Calculated properties

DFT-HSE06 predicts that TaV2Mn (space group Immm, No. 71) has a ΔH_f of 0.19 eV/atom. DFT-HSE06 predicts that Cu5In (space group P-62m, No. 189) has a ΔH_f of -0.02 eV/atom. DFT-PBEsol gives Sc3O (space group R-3c) a ΔH_f of -1.53 eV/atom. DFT-PBEsol gives CoIr3Ge4 (space group Pm, No. 6) a ΔH_f of -0.31 eV/atom. N12 gives CuNiO2 (space group Pmmm) a ΔH_f of -0.50 eV/atom. rMS-RPBEl gives Fr4SeS5 (space group Cm) a ΔH_f of -0.76 eV/atom. DFT (LDA) predicts that Ga4Al3Sb7 (space group R3m, No. 160) (remark: doubtful: it includes the strain energy of another functional's geometry) has a ΔH_f of -0.16 eV/atom. rVV10 gives ZrSnS2Se2 (space group P-3m1, No. 164) a ΔH_f of -0.91 eV/atom. DFT-PBEsol predicts that Cd4ZnSTe4 (space group R3m) has a ΔH_f of -0.41 eV/atom. AM05 gives AgInAu (space group Ima2, No. 46) (remark: doubtful: it includes the strain energy of another functional's geometry) a ΔH_f of -0.09 eV/atom. PET-OMat-S (machine-learned potential) gives TiNbMo6 (space group P4/mmm, No. 123) a ΔH_f of -0.10 eV/atom. mBEEF gives GaAlP2 (space group P-4m2, No. 115) a ΔH_f of -0.61 eV/atom. r2SCAN+SOC predicts that TiGa2Al (space group I4/mmm) has a ΔH_f of -0.39 eV/atom. vdW-DF predicts that Ru4Ni2Al5Ga (space group I4/mmm, No. 139) (remark: doubtful: it includes the strain energy of another functional's geometry) has a ΔH_f of -0.55 eV/atom. DFT-PBEsol predicts that CdZn3S3Se (space group R3m) has a ΔH_f of -0.72 eV/atom. PET-OMAD-S (machine-learned potential) gives AlSe (space group R3m) (remark: doubtful: it includes the strain energy of another functional's geometry) a ΔH_f of -0.66 eV/atom. r2SCAN+rVV10 predicts that SnMoSe4 (space group Cm, No. 8) has a ΔH_f of -0.31 eV/atom. DFT-PBEsol predicts that Ta3Mo4 (space group R-3m, No. 166) has a ΔH_f of -0.19 eV/atom. DFT-HSE06 gives Pd4NiAu (space group P4/mmm, No. 123) a ΔH_f of -0.17 eV/atom. r2SCAN+SOC gives AgPt3Cu2Al2 (space group Fmmm) a ΔH_f of -0.54 eV/atom. DFT (LDA) predicts that L21 MnFe2Ga (remark: not the ground state) has a ΔH_f of -0.15 eV/atom. optB88-vdW gives Zr4TiCu (space group P4/mmm, No. 123) a ΔH_f of -0.03 eV/atom. WC gives HfTiCN (space group Pmma, No. 51) (remark: doubtful: it includes the strain energy of another functional's geometry) a ΔH_f of -1.20 eV/atom. WC gives Ag2CuIn (space group Imm2, No. 44) (remark: doubtful: it includes the strain energy of another functional's geometry) a ΔH_f of 0.02 eV/atom.